Simulation summary

We ran r²SCAN on a 2D sheet of HfTiSSe$_{3}$ and found that its a-axis length is 3.643 Å, its b lattice parameter is 6.302 Å and its thickness d from the bottommost to the topmost atom is 3.151 Å. When Pd$_{5}$Au$_{2}$Te (I4/mmm) is calculated with r²SCAN, the a-axis length is 4.126 Å, the c is 15.38 Å, the density is 13.37 g/cc, the avg. NN distance r$_{NN}$ is 2.811 Å and the smallest interatomic separation is 2.806 Å.